Simulation summary

layered hexagonal Al₀.₆₇Sc₀.₃₃N doped with 8.33 cat% Y, held flat, film constrained in plane to the (0001) net of the wurtzite phase, equibiaxial strain +3%, alloy modeled by one Al₂₈Sc₁₆Y₄N₄₈ SQS by GGA-PBEsol (remark: not checked against measurements) → energy relative to the wurtzite film 46.1 meV per formula unit
Al,Ge-codoped polar orthorhombic (Pca2_1) ZrO₂ with Al on 12.5% and Ge on 6.25% of the cation sites and compensating vacancies on 3.12% of the O sites, relaxed lattice parameters and positions (zero stress), one Zr₂₆Al₄Ge₂O₆₂ SQS, no configurational averaging by r²SCAN (remark: not checked against measurements; the polar phase is strongly distorted) → one third of the trace of the optical dielectric tensor 4.67
reaction 2 Ru(CO)5(g) + Si3H8(g) → Ru2Si3(s) + 10 CO(g) + 4 H2(g) by RPBE//rev-vdW-DF2 (remark: this method missed its lab check, putting depositions too far uphill) → electronic energy change of the reaction, ΔE 3.17 eV, reaction free energy at 200 °C with each gas at 1 bar -4.10 eV, reaction free energy at 300 °C with each gas at 1 bar -5.47 eV, reaction free energy at 400 °C with each gas at 1 bar -6.83 eV
polar orthorhombic ZrO₂ (space group 29) with cation-site Zn at 6.25% and compensating O vacancies on 3.12% of the O sublattice, zero stress, single Zr₃₀Zn₂O₆₂ SQS, single domain, axis 1 ∥ long axis, axis 3 ∥ P (fluorite reference) by r²SCAN (remark: not checked against measurements) → e33 -0.92 C/m², e31 -1.29 C/m², e32 -1.58 C/m², e15 -0.09 C/m², e24 0.80 C/m²
one Pt atom on free-standing graphene with a six-atom hole (one ring) whose 6 rim atoms each carry one F by r2SCAN+rVV10 (remark: this method missed its lab check; a lower state that displaces an atom of the sheet isn't counted) → −ΔE_ads at the most stable site, relative to the free atom 2.25 eV, adsorption energy at the most stable site relative to bulk Pt, negative if more stable than the bulk 3.86 eV, most favourable site energy, adatom on the perfect sheet taken as zero -0.51 eV
Rh (Fm-3m), (110)[001] shear loading, all other σij = 0 by r²SCAN (remark: run without spin, though a magnetic state lies lower at the highest stress; past the first instability in r2SCAN) → elastic strain energy per atom at a shear strain of 31.5% 581.6 meV atom⁻¹
bare (0001) surface of α-Al₂O₃, surface O atom (bonded to 2 Al, and to Si of the adsorbate; 0.1 Å above the adsorbate-free surface's top heavy atom; one of 3 alike) beside reacted SiBr4 (split into Br3Si (on Al and O) and Br (on Al)), surface coverage 0.73 nm⁻² by r2SCAN ΔSCF on r2SCAN+rVV10 geometries (remark: its lab check passed, but had no case like this; other products may be lower) → O 1s XPS peak position on a binding-energy scale zeroed at the adsorbate-free surface's vacuum level and calibrated with one measured line 536.83 eV, ΔBE(O 1s) vs. the substrate peak 1.50 eV, initial-state term of ΔEB(O 1s) relative to the substrate line 1.46 eV, O 1s final-state shift vs. the substrate line 0.04 eV
orthorhombic Hf0.5Zr0.5O2(100) on amorphous SiO2, O atom (bonded to 2 Hf at 2.05 to 2.13 Å and 1 Zr at 2.13 Å; 2.7 Å from the defect's centre; 5.6 Å into the orthorhombic Hf0.5Zr0.5O2 from the interface) at an O vacancy (charge 0; 3.0 Å into the orthorhombic Hf0.5Zr0.5O2 from the interface) in a stack by HSE06 ΔSCF (remark: atoms' shifts narrowly missed their lab check; one small model of the interface; the alloy is an ordered stand-in) → core-level O 1s binding-energy shift (relative to the mean line inside the orthorhombic Hf0.5Zr0.5O2 without the defect) -0.10 eV
AlAs, tantalum at the aluminum position, neutral defect with 2 unpaired electrons, concentration 1 × 10²⁰ cm⁻³ by PBEsol (partly with r2SCAN force constants) + T-matrix and Boltzmann transport (remark: the same calculation in r2SCAN missed its lab check; leaves out scattering by the defect's spin or reorientation) → LTC at 300 K with the defect modelled solely by its mass difference ΔM 27.6 W/(m K), lattice thermal conductivity at 300 K with defect scattering from force-constant changes only 44.1 W/(m K)
Al (Fm-3m), interstitial nitrogen (Nᵢ) diffusion, at the top of the highest barrier on the 3D diffusion pathway, 4 Al neighboring N by r²SCAN (remark: rough, from a coarse k-mesh) → Ω_rel 7.8 Å3
the reaction Co(tmeda)* → Co* + tmeda* on Co(0001), tmeda: tetramethylethylenediamine by rev-vdW-DF2 → Co-N bond length in the transition state (breaking bond) 3.08 angstrom, magnitude of the imaginary frequency at the transition state in the rigid-slab approximation 41 cm^-1, net Bader charge on the adsorbate in the activated complex 0.03 e, zero-point energy correction to the forward activation energy -0.07 eV
rhombohedral LiNbO₃ (R3c), interstitial tantalum atom, Δμi = 0 for all elements, relative to the elemental phases by HSE (remark: a lower state may be missing; a hybrid suits this metal reservoir poorly; not checked against measurements) → defect formation energy at the valence band maximum (q = +3) -10.89 eV